DFT results

| compound | case | functional | remark | adsorption energy of the intact molecule, negative when bound [eV] |
|---|---|---|---|---|
| amorphous SiO₂ surface bearing 4.1 OH groups per nm² | tetrakis(ethylmethylamido)hafnium adsorbed on a full inhibitor layer of butylphosphonic acid (bound by BuPO3H2 + OH* → PC4H10O3* + H2O; 3.4 per nm²), less one molecule per cell,, surface cell area 1.45 nm² | r²SCAN+rVV10 | not checked against measurements; one patch of a glass that a learned potential made; the slab has a lower form | -1.62 |
| a-Si₃N₄ with an areal density of 4.3 per nm² for NH₂ and 4.3 per nm² for NH | (1,3-cyclohexadiene)(p-cymene)ruthenium adsorbed, surface cell area 1.16 nm² | HSE06-D3(BJ)//r²SCAN+rVV10 | not checked against measurements; one patch of a glass that a learned potential made; the slab has a lower form | -1.17 |
| Mo (110), bare | Mo(CO)6 adsorbed on a full inhibitor layer of butylamine (bound by BuNH2 → C4H10N* + ½ H2; 5.9 per nm²), less one molecule per cell,, surface cell area 1.54 nm² | r²SCAN+rVV10 | not checked against measurements; it binds more strongly between the inhibitors; its electronic state is in doubt | -0.53 |
| bare W(110) | Mo(CO)6 adsorbed on a full inhibitor layer of 2,2,6,6-tetramethyl-3,5-heptanedione (enol) (bound by Hthd → C11H19O2* + ½ H2; 1.3 per nm²), 1.48 nm² cell | optB88-vdW//r²SCAN+rVV10 | not checked against measurements; it binds more strongly between the inhibitors; its electronic state is in doubt | -0.67 |
| Ru (0001), bare | RuO4 adsorbed on a full inhibitor layer of trimethoxy(propyl)silane (bound by Si(nPr)(OMe)3 → SiC6H15O3* + ½ H2; 1.9 per nm²), surface cell area 1.57 nm² | rev-vdW-DF2//r²SCAN+rVV10 | not checked against measurements; its electronic state is in doubt | -3.07 |
| amorphous Al₂O₃ surface bearing 7.2 OH groups per nm² | bis(cyclopentadienyl)dihydridomolybdenum adsorbed on a full inhibitor layer of aniline (bound by aniline + OH* → C6H6N* + H2O; 4.5 per nm²), surface cell area 1.11 nm² | HSE06-D3(BJ)//r²SCAN+rVV10 | not checked against measurements; one patch of a glass that a learned potential made; the slab has a lower form | -0.55 |
| amorphous HfO₂ surface bearing 6.7 OH groups per nm² | (cyclopentadienyl)tris(dimethylamido)hafnium adsorbed on a full inhibitor layer of butanethiol (bound by BuSH + OH* → C4H9S* + H2O; 3.3 per nm²), surface cell area 1.19 nm² | r²SCAN+rVV10 | not checked against measurements; one patch of a glass that a learned potential made | -0.84 |
| clean (100)-oriented TiN surface | bis(tert-butylimido)bis(dimethylamido)molybdenum adsorbed on a full inhibitor layer of butylphosphonic acid (bound by BuPO3H2 → PC4H10O3* + ½ H2; 5.6 per nm²), surface cell area 1.78 nm² | rev-vdW-DF2//r²SCAN+rVV10 | not checked against measurements; its electronic state is in doubt | -0.51 |
| Cu (111), bare | (cyclopentadienyl)tris(dimethylamido)hafnium adsorbed on a full inhibitor layer of diethyl sulfide (bound by Et2S → C4H9S* + ½ H2; 2.7 per nm²), surface cell area 1.48 nm² | optB88-vdW//r²SCAN+rVV10 | not checked against measurements | -0.94 |
| native copper oxide modeled as Cu₂O(100) with 5.6 bridging OH nm⁻² | dicarbonyl(methylcyclopentadienyl)(nitrosyl)molybdenum adsorbed, surface cell area 1.43 nm² | r²SCAN+rVV10 | not checked against measurements | -0.90 |
| AlN(0001), with NH2 on three in four of the top Al atoms and NH3 on the rest, carrying the product of N-H* + Ru(EtCp)2 → N-Ru(EtCp)* + EtCpH | H2 adsorbed, surface cell area 1.00 nm² | optB88-vdW//r²SCAN+rVV10 | not checked against measurements; the polar slab has an unscreened field; the precursor's own reaction is doubtful; the reference surface relaxed to a lower form | -0.10 |